DFT results

Task: estimate the r²SCAN+rVV10 result for Tl2PaU2Se6 in #12.
Answer: a-axis hole effective mass 8.2 m_e and m*h,b 11 m_e

Q: What does r²SCAN shifted to the HSE06 gap give for AlV3O9 in C2/c?
A: The threshold energy for direct absorption of 1 per micrometer is 4.00 eV, the calculated energy difference ΔE (absorption onset minus band gap) is 0.10 eV, the threshold energy for direct absorption of 10 per micrometer is 4.19 eV, the optical absorption coefficient for vertical transitions at a wavelength of 589 nm is 0.00 per μm and the ideal PCE at 0.5 μm absorber thickness (direct transitions only) is 0.0 %.

Q: What does r²SCAN+U give for In2VF4 in #55?
A: The formation energy is -2.28 eV per atom.

Task: estimate the r²SCAN+U result for MnOF in #12.
Answer: oxygen electric field gradient (Vzz) -8.71 ×10²¹ V/m², EFG asymmetry (O) 0.30, O quadrupolar coupling magnitude 5.39 MHz, highest nuclear quadrupole resonance frequency of oxygen 1.59 MHz, fluorine electric field gradient (Vzz) -8.95 ×10²¹ V/m² and EFG asymmetry (F) 0.69

Task: estimate the r²SCAN+SOC result for K2PtTeS in #44.
Answer: magnitude of the valence-band spin splitting 30 meV, spin-splitting coefficient αVB 0.12 eV Å and conduction-band spin splitting 150 meV

Task: estimate the HSE result for Co5GaS8 in #216.
Answer: calculated min. direct gap 1.11 eV

Task: estimate the r²SCAN result for Mn2Pt5In in #55.
Answer: magnitude of the spin contribution to the manganese magnetic moment in the presence of SOC 4.11 μB, magnitude of the spin contribution to the platinum magnetic moment in the presence of SOC 0.19 μB and net μ_spin (SOC) 9.20 μB per formula unit

Task: estimate the HSE result for Ni6GeSe2 in #107.
Answer: largest sphere-integrated Ni moment magnitude 0.94 μB and largest sphere-integrated Se moment magnitude 0.11 μB

Q: What does r²SCAN give for Ti4IrN2 in #63?
A: The mean Ti Bader volume is 9.5 Å^3, the mean Ir Bader volume is 25.0 Å^3 and the mean N Bader volume is 11.8 Å^3.

Task: estimate the r²SCAN result for ordered Mg0.75Cd0.25O in #31.
Answer: average Mg Bader charge 1.73 e, average Cd Bader charge 1.16 e and average O Bader charge -1.59 e

Q: What does r²SCAN give for Y2PdZn16 in #160?
A: The bare conduction-electron plasma energy Ep is 3.72 eV, the smallest principal value of unscreened ħω_p is 3.54 eV, the energy of the lowest plasmon mode is 13.13 eV, the plasmonic FOM (−Re ε/Im ε) at 633 nm is 0.16, the percentage of solar radiation absorbed by an opaque slab is 34 % and the luminous transmittance of a 10 nm thick film is 21 %.

Q: What does r²SCAN+rVV10 give for rhombohedral graphite (C) in R-3m?
A: The formation energy is 0.00 eV per atom.
As measured, C (diamond, Fd-3m) has a formation enthalpy of 1.9 kJ/mol, or 0.0197 eV/atom (from graphite).

Q: What does r²SCAN+rVV10 give for C2H8BrN in #15?
A: The dNN(H–N) is 1.04 Å, the dNN(C–H) is 1.09 Å and the dNN(H–Br) is 2.22 Å.

Q: What does r²SCAN+rVV10 give for C3H5F6FeN4O3P in P-1?
A: The mean F Bader volume is 14.5 Å^3.

Q: What does r²SCAN give for KPdHfF7 in #52?
A: The effective hole mass along the crystallographic c axis is 8.1 m_e and the a-axis hole effective mass is 13 m_e.

Q: What does r²SCAN+rVV10 give for α-cupric hypophosphite?
A: The average copper spin moment with its induced spin polarisation included is 1 μB.

Q: What does r²SCAN give for Sc3Cu2In in P4/mmm?
A: The average Sc Bader charge is 1.45 e, the average Cu Bader charge is -1.55 e and the average In Bader charge is -1.25 e.

Q: What does r²SCAN give for Y11Ir5O28 in #1?
A: The saturation magnetisation μ_0M_s is 0.042 T and the degree of spin polarisation at the Fermi energy is -84 %.

Task: estimate the r²SCAN result for NbVPd6 in #123.
Answer: N(EF) 0.36 per eV per atom

Q: What does r²SCAN+rVV10 give for Pb5I2F8 in #160?
A: The average Pb Bader charge is 1.51 e, the average I Bader charge is -0.58 e and the average F Bader charge is -0.80 e.

Q: What does HSE give for Ag2MnF5 in #15?
A: The largest sphere-integrated Mn moment magnitude is 3.29 μB.

Q: What does r²SCAN+rVV10 give for Cs3Ca2NpSe6 in #12?
A: The calcium electric field gradient (Vzz) is 0.73 ×10²¹ V/m², the EFG asymmetry (Ca) is 0.27, the Ca quadrupolar coupling magnitude is 0.721 MHz and the highest nuclear quadrupole resonance frequency of calcium is 0.153 MHz.

Task: estimate the r²SCAN result for YCu4Si2 in #65.
Answer: volume 14.4 Å^3/atom

Task: estimate the r²SCAN+rVV10 result for BaYAlS4 in #11.
Answer: calculated energy band gap 2.18 eV

Task: estimate the r²SCAN+rVV10 result for Ba4ZnBi8 in #25.
Answer: zinc electric field gradient (Vzz) 1.51 ×10²¹ V/m², EFG asymmetry (Zn) 0.64, Zn quadrupolar coupling magnitude 4.45 MHz and highest nuclear quadrupole resonance frequency of zinc 1.25 MHz

Task: estimate the r²SCAN result for V2FeCoP2 in Pmc21.
Answer: free-carrier plasma frequency 0.76 eV, rms band velocity at the Fermi level 1.05 ×10⁵ m/s, interconnect figure of merit ρλ 95.6 ×10⁻¹⁶ Ω m², ħω_p,min 0.56 eV, maximum Drude plasma frequency 0.95 eV and ρ0λ along the best axis 63.5 ×10⁻¹⁶ Ω m²

Task: estimate the r²SCAN result for ScTi2Ni2 in #127.
Answer: average scandium spin moment with its induced spin polarisation included 0.57 μB

Task: estimate the r²SCAN result for ordered Sc2Te0.5Se0.5 in #11.
Answer: tellurium electric field gradient (Vzz) 7.39 ×10²¹ V/m², EFG asymmetry (Te) 0.94, selenium electric field gradient (Vzz) 7.40 ×10²¹ V/m² and EFG asymmetry (Se) 0.72

Task: estimate the r²SCAN+rVV10 result for BaV2F12 in #5.
Answer: slope of Eg versus pressure -8.8 meV/GPa, calculated derivative of the band gap with respect to ln V 0.19 eV, calculated slope of the minimum direct gap vs. ln(V/V0) 0.19 eV and B 22.1 GPa

Task: estimate the r²SCAN result for GaRuF6 in #148.
Answer: electron effective mass along the c axis 46 m_e

Q: What does r²SCAN give for ScTiAs in #139?
A: The formation energy is -1.11 eV per atom.

Task: estimate the r²SCAN result for ZrV2Al5 in #139.
Answer: number of 4d electrons per zirconium atom in filled states 3.5, occupied Zr 4d band center relative to the Fermi level -2.41 eV, number of 3d electrons per vanadium atom in filled states 4.0, occupied V 3d band center relative to the Fermi level -1.73 eV, number of 3p electrons per aluminum atom in filled states 2.2 and occupied Al 3p band center relative to the Fermi level -3.59 eV